DFT results

r2SCAN+rVV10 gives Hf<sub>2</sub>Cs<sub>2</sub>Te<sub>5</sub> in C2/m a ΔH<sub>f</sub> of -1.12 eV/atom.
r2SCAN+rVV10 gives La2InAlO6 in Cmc21 a ΔH<sub>f</sub> of -3.11 eV/atom.
DFT-r2SCAN gives TiCs<sub>2</sub>GeO<sub>5</sub> in R3 a ΔH<sub>f</sub> of -2.39 eV/atom.
DFT-r2SCAN gives Fe<sub>6</sub>MnB<sub>2</sub> in Immm a ΔH<sub>f</sub> of -0.04 eV/atom.
r2SCAN+rVV10 predicts that Ba3Ge4Se in I4/mcm has a ΔH<sub>f</sub> of -1.10 eV/atom.
DFT-r2SCAN gives K2NiF4-type Ca<sub>2</sub>SiO<sub>4</sub> a ΔH<sub>f</sub> of -3.17 eV/atom. In the lab, Ca2SiO4 (orthorhombic) shows a formation enthalpy of -3.432 eV/atom.
DFT-r2SCAN predicts that Ge<sub>2</sub>Nb<sub>7</sub>N<sub>6</sub> in P-6m2 has a ΔH<sub>f</sub> of -1.02 eV/atom.
DFT-r2SCAN predicts that TcTa<sub>11</sub>Ge<sub>24</sub> in C2 has a ΔH<sub>f</sub> of -0.09 eV/atom.
DFT-r2SCAN predicts that Ni<sub>16</sub>Ca<sub>6</sub>Si<sub>7</sub> in Fm-3m has a ΔH<sub>f</sub> of -0.46 eV/atom.
DFT-r2SCAN predicts that SnNa<sub>3</sub>Ge<sub>2</sub>P<sub>3</sub> in Cm has a ΔH<sub>f</sub> of -0.34 eV/atom.
r2SCAN+rVV10 predicts that Al<sub>4</sub>Tb<sub>3</sub>PrCa<sub>4</sub>Te<sub>16</sub> in P-1 has a ΔH<sub>f</sub> of -1.33 eV/atom.
DFT-r2SCAN predicts that InAgMg in F-43m has a ΔH<sub>f</sub> of -0.12 eV/atom.
DFT-r2SCAN gives 3R-RhAgO<sub>2</sub> a ΔH<sub>f</sub> of -0.72 eV/atom.
DFT-r2SCAN predicts that Mg5Ag9 in Pmma has a ΔH<sub>f</sub> of -0.15 eV/atom.
HSEsol gives MgPbAg<sub>2</sub>Se<sub>4</sub> in I-4 a ΔH<sub>f</sub> of -0.48 eV/atom.
r2SCAN+rVV10 gives V<sub>5</sub>CuBiAg<sub>5</sub>Cs<sub>12</sub>Te<sub>20</sub>Se<sub>4</sub> in F222 a ΔH<sub>f</sub> of -0.73 eV/atom.
r2SCAN+rVV10 predicts that Sc<sub>18</sub>GeTe<sub>28</sub> in R3 has a ΔH<sub>f</sub> of -1.33 eV/atom.
DFT-HSE06 gives Cd2PoSe in I-42d a ΔH<sub>f</sub> of -0.57 eV/atom.
DFT-r2SCAN gives Mg4InGa7Te16 in P-4 a ΔH<sub>f</sub> of -0.58 eV/atom.
r2SCAN+D4 gives Ga2SiS2 in R3m a ΔH<sub>f</sub> of -0.60 eV/atom.
r2SCAN+rVV10 predicts that GaSbTe<sub>2</sub> in Pnma has a ΔH<sub>f</sub> of -0.21 eV/atom.
DFT-r2SCAN predicts that Pt<sub>3</sub>NiTa<sub>2</sub> in Pmmm has a ΔH<sub>f</sub> of -0.67 eV/atom.
DFT-r2SCAN gives GdPaO4 in P4/mmm a ΔH<sub>f</sub> of -3.96 eV/atom.
r2SCAN+rVV10 predicts that In<sub>25</sub>Se<sub>24</sub> in C2/m has a ΔH<sub>f</sub> of -0.61 eV/atom.